Calculated properties

Calculations on a stack of amorphous Al₂O₃ between W(110) electrodes with 6.2 extra O atoms/nm² (interface 2) with HSE (remark: one small model of the interface; this method failed its lab check on electron barriers) yield a hole injection barrier from the electrode Fermi level into the oxide valence band of 3.89 eV.